The (001) surface of Sc4BiS2 (Cmcm) (ending in half a plane of ScBi over Sc) was studied in DFT-r2SCAN, where its WF equals 3.61 eV.
The (100) surface of Sc4Cu3Ag (P4/mmm) (ending in Cu3Ag over 4 Sc) was studied in DFT-r2SCAN, where its WF equals 4.20 eV.
A (201)-oriented surface of tantalum molybdenum carbide (Ta2Mo2C3) (No. 12) (terminated by Mo over C) was studied in DFT-r2SCAN, where its WF equals 3.98 eV.
Within DFT-r2SCAN, a (10-11)-oriented surface of manganese tin germanide (Mn3Sn2Ge) (No. 191) (terminated by half a layer of Mn over Sn) is found to have a WF of 4.22 eV.
Within DFT-r2SCAN, a (201)-oriented surface of hafnium titanium carbide (Hf2Ti2C3) (No. 12) (terminated by Ti over C) is found to have a WF of 3.43 eV.
A (100)-oriented surface of V-phase AlSc2Si2 (terminated by Al over Si) was studied in DFT-r2SCAN, where its WF equals 4.49 eV.
A (101)-oriented surface of neodymium gold germanide (NdAu2Ge2) (No. 139) (terminated by Nd over Au) was studied in DFT-r2SCAN, where its WF equals 2.45 eV.
A (100)-oriented surface of strontium iridium oxide (Sr4Ir6O19) (No. 197) (terminated by 2 O over IrO2) was studied in DFT-r2SCAN, where its WF equals 5.06 eV.
A (10-11)-oriented surface of iridium selenide (Ir3Se8) (No. 148) (terminated by 2 Se over Ir) was studied in DFT-r2SCAN, where its WF equals 5.36 eV.
A (20-1)-oriented surface of scandium iron germanide (Sc2FeGe2) (No. 12) (terminated by Sc over Ge) was studied in DFT-r2SCAN, where its WF equals 3.24 eV.
A (101)-oriented surface of barium iridium palladium antimonide (Ba2Ir3PdSb4) (No. 115) (terminated by PdSb over IrSb) was studied in DFT-r2SCAN, where its WF equals 4.74 eV.
Within r²SCAN+rVV10, a (101)-oriented surface of ZrSnBi intermetallic (No. 129) (terminated by Bi over Sn) is found to have a WF of 4.58 eV.
Within DFT-r2SCAN, a (001)-oriented surface of tau-manganese aluminum (No. 123) (terminated by Mn over Al) is found to have a WF of 3.74 eV.
A (100)-oriented surface of Zr6Co7Al16 intermetallic (No. 225) (terminated by 4 Al over Zr) was studied in DFT-r2SCAN, where its WF equals 4.24 eV.
Within DFT-r2SCAN, a (010)-oriented surface of lanthanum niobium oxide (La8Nb7O22) (No. 37) (terminated by NbO2 over La2O2) is found to have a WF of 2.15 eV.
Within r²SCAN+U, a (001)-oriented surface of titanium niobium oxide (Ti3NbO8) (No. 10) (terminated by O over Ti) is found to have a WF of 5.23 eV.
A (111)-oriented surface of Li2AgPb intermetallic (No. 216) (terminated by Li over Pb) was studied in DFT-r2SCAN, where its WF equals 3.08 eV.
Within DFT-r2SCAN, a (111)-oriented surface of ScFe4Al intermetallic (No. 216) (terminated by half a layer of Fe over Al) is found to have a WF of 4.02 eV.
Within DFT-r2SCAN, a (001)-oriented surface of Zr4GeP (No. 124) (terminated by half a layer of GeP over 4 Zr) is found to have a WF of 4.20 eV.
The (110) surface of antiperovskite La3InO (Pm-3m) (ending in half a plane of La over LaInO) was studied in r²SCAN+rVV10, where its WF equals 2.79 eV.
A (100)-oriented surface of Sr11In7 intermetallic (No. 225) (terminated by Sr6In4 over 4 Sr) was studied in DFT-r2SCAN, where its WF equals 2.88 eV.
Within DFT-r2SCAN, a (111)-oriented surface of delta-HgTi3 (No. 221) (terminated by HgTi3 over HgTi3) is found to have a WF of 4.40 eV.
A (011)-oriented surface of calcium rhodium oxide (CaRhO3) (No. 63) (terminated by 2 O over O) was studied in DFT-r2SCAN, where its WF equals 5.35 eV.
Within DFT-r2SCAN, a (110)-oriented surface of titanium copper antimonide (Ti5CuSb2) (No. 140) (terminated by half a layer of Ti2Sb2 over 2 Ti) is found to have a WF of 4.19 eV.